{"compound": "Ba2Ca2SeSTe2", "space_group": "Pm", "system": "1/1 SL", "method": "HSE06", "calculated band gap [eV]": 2.23}
{"compound": "Ba2MoWO8", "space_group": "P2/c", "system": "2/2 SL", "method": "rSCAN", "remark": "doubtful: it includes the strain energy of another functional's geometry", "formation energy [eV per atom]": -2.84}
{"compound": "K2AlRhSeS3", "space_group": "Cm", "system": "1 + 1 superlattice", "method": "PET-OMAD-S+D3(BJ) (machine-learned potential)", "shear modulus (Hill average) [GPa]": 38.55, "Young's modulus (Hill average) [GPa]": 96.76, "highest zone-centre vibration of the computed cell [cm⁻¹]": 367.2, "Poisson's ratio (Hill average)": 0.255, "longitudinal speed of sound in a polycrystal [km/s]": 5.399, "transverse speed of sound in a polycrystal [km/s]": 3.096}
{"compound": "ScInN2", "space_group": "Cmmm", "system": "1/1 SL", "method": "GAM", "mean electron effective mass [electron masses]": 0.33}
{"compound": "V2Ru2CoNiPt2", "space_group": "Pmmm", "system": "1/1 SL", "method": "rSCAN", "density of states within about 0.4 eV of the Fermi level [states/eV per atom]": 0.867}
{"compound": "AlGaS2Te", "space_group": "Imm2", "system": "1/1 SL", "method": "PBEsol", "remark": "doubtful: two programs disagree under PBEsol", "hole mass (harmonic mean over directions) [m_e]": 0.625}
{"compound": "delafossite AgScO2", "space_group": "R-3m", "method": "r²SCAN", "volume [Å³ per atom]": 13.8}
{"compound": "CeCoSiH", "space_group": "P4/nmm", "method": "SOGGA11", "formation energy [eV per atom]": -0.54}